Q: What does r2SCAN give for an In vacancy near the interface of Al2O3 on In0.5Ga0.5As(110) (2.6 Å into the In0.5Ga0.5As from interface 2, the lower (110) face of In0.5Ga0.5As against Al2O3, at a site bonded to 4 As) (remark: one site in one model; one charge is only metastable; the defect moves or rebonds away from this site; includes a wider rearrangement of the stack; the same calculation in HSE06 missed its lab check)?
A: The trap energy ET − EV for the +1/0 transition, with respect to the In₀.₅Ga₀.₅As valence band is 0.45 eV.